With transition-state theory on rev-vdW-DF2//r2SCAN+rVV10, we obtain for the reaction O-H* + Ru(acac)3 → O-Ru(acac)2* + Hacac (Ru(acac)3 = tris(acetylacetonato)ruthenium) on amorphous HfO2 surface with an OH density of 6.7 nm⁻² (2.39 nm² cell, gas at 10 Pa) (remark: this method missed its lab check on sticking probabilities; one patch of a glass that a learned potential made) a log10 of the net rate per site in s⁻¹, ignoring competing reactions (150 °C) of -6.5, a log10 of the net rate per site in s⁻¹, ignoring competing reactions (250 °C) of -6.1, a log10 of the net rate per site in s⁻¹, ignoring competing reactions (350 °C) of -5.8 and a log10 of the net rate per site in s⁻¹, ignoring competing reactions (450 °C) of -5.5.